First-principles data

Sm4Fe3B6 (C2/m) was studied in r2SCAN (remark: 4f moments left out), where its logarithmic derivative of the magnetic moment with respect to volume equals 1.34 and its B equals 91.6 GPa.

Within r2SCAN, Sr2Ga3Al (Fmmm) is found to have a real part ε1 of the complex permittivity for 633 nm light of -3.1 and an absorptive part ε2 of the complex permittivity for 633 nm light of 13.

monoclinic Sr3RhCu (#11) was studied in r2SCAN, where its bulk modulus equals 24 GPa.

Within r2SCAN, tetragonal NpCu2Ge2 (#139) is found to have a Np 6d contribution to N(EF) in states per eV per Np atom of 0.32, a Np 5f contribution to N(EF) in states per eV per Np atom of 0.31, a Cu 3d contribution to N(EF) in states per eV per Cu atom of 0.070, a Ge 4s contribution to N(EF) in states per eV per Ge atom of 0.016 and a Ge 4p contribution to N(EF) in states per eV per Ge atom of 0.20.

Within r2SCAN, rhombohedral SrLa2Ir9 (#166) is found to have a (ρλ)_max (worst transport axis) of 18.8 ×10⁻¹⁶ Ω m².

Within HSE06, LiMgPSe4 (I-4) is found to have a calculated band gap of 2.66 eV.

orthorhombic Ti2MoSi6 (#21) was studied in r2SCAN, where its bulk modulus equals 172 GPa.

triclinic Lu2Co(SO4)2(TeO3)2 (#2) was studied in r2SCAN+U, where its occupation n_5d per Lu atom equals 1.1, its Lu 5d-band center vs. VBM (occupied states) equals -4.29 eV, its occupation n_4f per Lu atom equals 14, its Lu 4f-band center vs. VBM (occupied states) equals -2.60 eV, its occupation n_3d per Co atom equals 7.2 and its Co 3d-band center vs. VBM (occupied states) equals -2.29 eV.